Simulation summary

* Zn2GaPN4 (Pmn21): DD-r2SCANH+SOC computed band gap 4.21 eV